Simulation summary

(101) surface of α-cristobalite SiO2 with 4.9 Q³ silanols/nm², band of the free N-H stretch of hydrogen-bonded NH2 bonded to Mo (one mode per cell) at the reacting site after the step O-MoOCl3* + NH3 → O-MoOCl2(NH2)* + HCl (earlier: MoOCl4 binds at O-H and loses Cl as HCl), 1.6 nm² supercell by rev-vdW-DF2 (remark: not checked against measurements; the product may have lower forms) → IR intensity per cell with the field normal to the surface 21 km/mol